compound; space group; case; theory; remark; result
free-standing GeO2 in the rutile structure (P42/mnm, (100) slab, thickness = 6 cation layers); -; 2×2 cell, with 5 H2O taken up on each face per 51 Å² cell; r2SCAN+rVV10; not checked against measurements; "change from the bulk in the spacing between cation layers 1 and 2 (counted from the surface, mean of both faces) 0.5 %; change from the bulk in the spacing between cation layers 2 and 3 (counted from the surface, mean of both faces) -0.1 %; change from the bulk in the spacing between cation layers 3 and 4 (counted from the surface, mean of both faces) -0.1 %"
zircon (ZrSiO4); -; point defect Pd_i; DD-RSH-CAM; "a lower state may be missing; this method missed its lab check on levels"; emission width at 300 K (electron capture at charge +2) 0.80 eV
wurtzite aluminum nitride; P63mc, hexagonal; point defect Fe_Al, net spin 5 μB at charge 0 and 4 μB at charge -1; r2SCAN; such energies were too low in their lab check; "vertical emission energy if radiative (electron capture at charge 0) 1.19 eV; vertical photoionization energy (electron release from charge -1) 2.44 eV; vertical emission energy if radiative (hole capture at charge -1) 2.46 eV; vertical photoionization energy (hole release from charge 0) 3.71 eV"
quartz (silicon dioxide); P3221, trigonal; (C_O + Ge_Si) complex, in its lowest form at each charge; r2SCAN; not checked against measurements; "relaxation volume (charge -1, Fermi level at the valence band top) 12.9 Å³; relaxation volume (charge -1, Fermi level at the conduction band bottom) -2.0 Å³"
a-SiC:H with 42 at.% H (modeled as Si40C44H60); -; reaction Si-Si + H2S → Si-SH + H-Si of one molecule with one Si-Si bond, at one 2.31 Å bond picked as typical, with the attacked Si bonded to 1 H, 2 C and 1 Si, and the leaving Si to 2 C and 2 Si at angles of 103°, 113° and 114° to the bond, in the product; r2SCAN+rVV10; the glass is a bond-switching model; "distance from the attacked Si to the leaving Si 3.48 Å; distance from the attacked Si to the molecule's S 2.11 Å; distance from the molecule's S to the transferred H 3.00 Å; distance from the leaving Si to the transferred H 1.46 Å"
gallium zinc oxide (amorphous, 1 Ga per 5 Zn); -; "O atom (bonded to 4 Zn; 2.78 Å from the defect) at an O vacancy holding one H (charge -1; as H on metal; the missing O was bonded to 2 Ga and 1 Zn; nearest metals Ga at 1.4 Å, Ga at 1.6 Å, Zn at 1.7 Å, Zn at 3.2 Å and Zn at 3.3 Å)"; HSE06 on r2SCAN geometries; "such values missed their lab check; a learned potential made the glass; it may ionize in a larger cell; metals trap two of the electrons, and in HSE06 such forms are almost never as stable as charge +1"; quadrupole coupling C_Q of ¹⁷O 1.69 MHz
amorphous multicomponent oxide with In, Ga and Zn cations in a mole ratio of 1:1:4; -; "O atom (bonded to 4 Zn; 3.11 Å from the defect) at interstitial H (charge -1; as a hydroxyl; nearest metals Zn at 2.3 Å, Zn at 2.5 Å, Zn at 2.5 Å, Zn at 2.6 Å and Zn at 2.9 Å)"; LAK on r2SCAN geometries; "such values missed their lab check; a learned potential made the glass; metals trap two of the electrons, and in HSE06 such forms are almost never as stable as charge +1; includes a lasting rearrangement of the glass"; quadrupole coupling C_Q of ¹⁷O -1.84 MHz
B-Y codoped zincblende AlN with 4.17% and 4.17% of the cations replaced, respectively; -; stress-free, one quasi-random Al44B2Y2N48 cell; HSE06 on r2SCAN+rVV10 geometries; not checked against measurements; "highest filled level relative to the wurtzite phase's (aligned at the anions) 0.15 eV; lowest empty level relative to the wurtzite phase's (aligned at the anions) -1.08 eV"
amorphous multicomponent oxide with In, Ga and Zn cations in a mole ratio of 2:1:3; -; "O atom (bonded to 1 In and 2 Zn; 3.89 Å from the defect) at interstitial H (charge -1; as H on metal; nearest metals Zn at 1.6 Å, In at 1.9 Å, In at 3.1 Å, In at 3.3 Å and Zn at 3.5 Å)"; r2SCAN; "not checked against measurements; a learned potential made the glass; usually not the lowest form at this charge; without the cell's charged background, about 0.2 eV higher per unit of positive charge; with the core hole its sign may differ"; "initial-state O 1s binding-energy shift (relative to its element's mean in the defect-free film) -0.53 eV; initial-state O 1s binding-energy shift (relative to the same atom without the defect) -0.20 eV"
bare Ru(0001); -; band of the C-H stretch of CH bonded to two C and two Ru (one mode per cell) at the reacting site after the step RuCp2 → Ru(C5H5)* + C5H5*, 1.0 nm² cell; r2SCAN+rVV10; the product may have lower forms; "mean length of the stretching bonds 1.088 Å; Cartesian force constant between the bond's two atoms (along the bond) 31.7 eV/Å²"
carbon interstitial near the heterointerface of an amorphous HfO2 film on amorphous In3GaZn2O8; -; 0.9 Å into the amorphous In3GaZn2O8 from interface 2, bonded to 3 O at charge +4, bonded to 1 In + 2 O at charge +2; TASK; "one site in one model; one charge is only metastable; includes a wider rearrangement of the stack; not converged with the cell's size; its depth differs with its charge; the same calculation in HSE06 missed its lab check"; transition level above valence band of amorphous In3GaZn2O8 (+4/+3) 3.75 eV
zinc-blende AlP; F-43m; Fe on Al's site, neutral, 5 unpaired electrons; r2SCAN + T-matrix and Boltzmann transport; "this method missed its lab check; leaves out scattering by the defect's spin or reorientation"; "threshold defect concentration (lowering the lattice thermal conductivity at 300 K by 10%) 1.3e+19 cm⁻³; threshold defect concentration (lowering the lattice thermal conductivity at 300 K by 50%) 1.8e+20 cm⁻³"
strontium fluoride; Fm-3m, cubic; (211) cleavage, fluorite-type structure, cut between atomic planes 1.18 Å apart, with Sr and F outermost on both sides; r2SCAN; -; "rigid separation energy (at a rigid opening of 1.05 Å) 1.031 J/m²; rigid separation energy (at a rigid opening of 1.4 Å) 1.367 J/m²; rigid separation energy (at a rigid opening of 1.9 Å) 1.723 J/m²; rigid separation energy (at a rigid opening of 2.6 Å) 2.030 J/m²; rigid separation energy (at a rigid opening of 3.6 Å) 2.243 J/m²; rigid separation energy (rigidly separated, far apart) 2.425 J/m²"
protonolysis reaction SiH2Cl2(g) + CH3CH2OH(g) → SiHCl2OCH2CH3(g) + H2(g); -; -; CCSD(T)//ωB97X-D3(BJ); the same calculation in ωB97M-V missed its lab check on activation energies; activation enthalpy at 298 K (from separated reactants, singlet path) 112.0 kJ/mol
non-crystalline InGaZnO4 bearing 6.9 surface OH groups per nm²; -; reaction O-H* + Sn(tBu)(NMe2)3 → O-Sn(tBu)(NMe2)2* + HNMe2 (first ligand exchange), 1.16 nm² cell; r2SCAN+rVV10; one patch of a glass that a learned potential made; length of the new Sn-O bond in the product 1.95 Å
zircon-type hafnium orthosilicate; -; point defect Ni_Hf, charge 0, spin 1, about C1 symmetry, nucleus: Hf with 8 O at 2.08 to 2.29 Å, 3.28 Å from the atom with the most spin; r2SCAN on HSE06 geometries; "hardly checked against measurements for such a metal; the isotropic part lacks core polarization"; "isotropic ¹⁷⁷Hf hyperfine coupling a -1.90 MHz; axial ¹⁷⁷Hf hyperfine coupling b (A∥ = a + 2b) 0.08 MHz"
hydroxylated monoclinic HfO2(-111), with 2.3 terminal OH and 2.3 bridging OH per nm²; -; "band of the W-O stretch of O bonded to three Hf and W (mixed with the symmetric Hf-O stretch of O bonded to three Hf and W; one mode per cell) at the reacting site after the step O-H* + WF6 → O-WF5* + HF, 1.3 nm² cell"; rev-vdW-DF2; "not checked against measurements; other bonds also changed, which the equation doesn't show; the product may have lower forms"; infrared intensity (per cell, field normal to the surface) 130 km/mol
amorphous multicomponent oxide with In, Ga and Zn cations in a mole ratio of 2:3:1; -; "O atom (bonded to 2 In and 1 Ga; 3.71 Å from the defect) at interstitial H (charge +1; as a hydroxyl; nearest metals Ga at 2.4 Å, In at 2.5 Å, Ga at 2.5 Å, Ga at 2.8 Å and Ga at 3.0 Å)"; LAK on r2SCAN geometries; "such values missed their lab check; a learned potential made the glass; includes a lasting rearrangement of the glass"; quadrupole coupling C_Q of ¹⁷O 5.79 MHz
cubic Ga₃AlP₄; P-43m, #215; Bi on the Al site, alloy with ordered site occupancies; DD-RSH-CAM; -; "highest stable charge 2 e; lowest stable charge 0.00 e"
SnF4(001) surface; -; reaction Sn* + F* + CH3SH(g) → Sn(SCH3)* + HF(g) at a top Sn atom (originally bonded to 6 F), 1.65 nm² cell; ωB97M-V//r2SCAN+rVV10; not checked against measurements; reaction energy of the ligand's uptake -0.50 eV
Si3H8 adsorbed on Si-terminated TaSi2(10-12) precovered with 11.8 Si per nm²; -; 1.53 nm² cell; optB88-vdW//rev-vdW-DF2; the same calculation in rev-vdW-DF2 missed its lab check on clean surfaces; adsorption energy (negative if bound) -0.77 eV
iridium dioxide; P42/mnm, tetragonal; vacancy-assisted Bi migration, on Ir's site, paired with a vacancy of Ir; r2SCAN; not checked against measurements; solute-vacancy binding energy (positive if they attract) 0.56 eV
O interstitial at the Σ5 (310)[001] symmetric tilt GB in fcc Cu; -; one O atom per 0.20 nm² of boundary, pulled along its normal at 0 K with the lateral lattice held, 40-site bicrystal 3.6 Å across at its narrowest with boundaries 12 Å apart, strain counted from the clean bicrystal's length, tension positive; RPBE; -; "normal stress (at 0% strain) -5.5 GPa; normal stress (at 3% strain) -0.7 GPa; normal stress (at 6% strain) 3.3 GPa; normal stress (at 9% strain) 5.8 GPa; normal stress (at 12% strain) 7.8 GPa; normal stress (at 13.5% strain) 8.6 GPa"
a free-standing (010) film of 6 cation layers cut from polar orthorhombic (Pca21) ZrO2; -; polar axis c, 2×1 cell, bare, doped with 1 Sr for Zr and 1 O vacancy per 54 Å² cell, dopants in the outermost cation layer; r2SCAN on r2SCAN+rVV10 geometries; "the same calculation in r2SCAN+rVV10 missed its lab check; includes a rearrangement of a face with the dopants in the middle"; segregation energy from the film's middle (negative if favorable) -0.913 eV per Sr
β-ZrF4(100); -; reaction Zr(dmae)3* + F* → Zr vacancy + ZrF(dmae)3(g) (dmae = 2-dimethylaminoethoxide) at a top Zr atom (originally bonded to 6 F), 1.54 nm² cell; HSE06-D3(BJ)//r2SCAN+rVV10; "not checked against measurements; a state may be metastable"; desorption energy of the etch product 3.69 eV
3C-silicon carbide; F-43m, cubic; (C_Si + V_Si) complex, 3C polytype, charge -1, Cs symmetry, local vibrational mode: the highest of 3, mostly of atoms other than the defect's C, in a phonon gap; r2SCAN; its lab check passed, but had no case like this; isotope shift of the harmonic wavenumber (¹³C in place of ¹²C at the defect's C) -1.2 cm-1
indium zinc oxide (amorphous, 5 In per 1 Zn); -; "In atom (neighbours O at 2.04, 2.11, 2.23 and 2.25 Å; H at 1.89 Å; nearest metal In at 3.08 Å; 1.89 Å from the defect) at interstitial H (charge -1; as H on metal; nearest metals In at 1.9 Å, In at 2.0 Å, In at 2.9 Å, Zn at 3.1 Å and Zn at 3.4 Å)"; HSE06 ΔSCF on r2SCAN geometries; "not checked against measurements; a learned potential made the glass; usually not the lowest form at this charge; without the cell's charged background, about 0.2 eV higher per unit of positive charge"; core-level In 3d binding-energy shift (relative to its element's mean in the defect-free film) 0.15 eV
Br loss from SiBrN(CH3)2* to give SiN(CH3)2* and Br* on Si-terminated C49-TiSi2(021) (a axis shortest, b axis longest); -; -; RPBE//rev-vdW-DF2; not checked against measurements; reaction energy (each species adsorbed separately) -0.61 eV
a regular Si-Si bond with added H and F near the interface of SiO2 on Si0.75Ge0.25(001) strained to Si; -; 1.6 Å into the Si0.75Ge0.25 from interface 1; HISS; "one site in one model; the passivant doesn't stay bonded at the defect; the defect moves or rebonds away from this site; not checked against measurements"; binding energy (positive if bound) relative to a free H atom and a free F atom (charge +2 before and after) 6.96 eV
Tb-substituted polar orthorhombic ZrO2 with Tb on 6.25% of cation sites and 1.56% of the O sites vacant to compensate it; -; stress-free, one quasi-random Zr30Tb2O63 cell, uniform polarization reversal with oxygen crossing the cation planes, through Pbcm; r2SCAN+rVV10; not checked against measurements; "switching barrier 143.2 meV per formula unit; energy of the reversed state relative to the start, with the dopants left in place 15.2 meV per formula unit; spontaneous polarization (half the charge switched along c) 67.5 μC/cm²"
amorphous Y2Si2O7; -; one Ar atom, at one cell's lowest site, centred 2.52 Å from the nearest atom of the undisturbed glass, closest contact Ar to O 2.70 Å, at rest; r2SCAN+rVV10; a learned potential made the glass; "Bader charge of Ar -0.02 e; largest displacement of an atom of the glass 0.24 Å; strain energy of the glass 0.20 eV"
Zn_3 on unpassivated Ge(100) p(2×2) (buckled-dimer reconstruction); -; lowest form found, unreacted with the surface; PBEsol; "the same calculation in r2SCAN+rVV10 missed its lab check; may include a change of the surface itself"; "binding energy per atom against isolated adatoms (positive if bound) 0.26 eV; energy to detach one atom as an isolated adatom 0.42 eV; energy per atom relative to the bulk metal 0.25 eV; binding energy per atom against free atoms (positive if bound) 1.33 eV"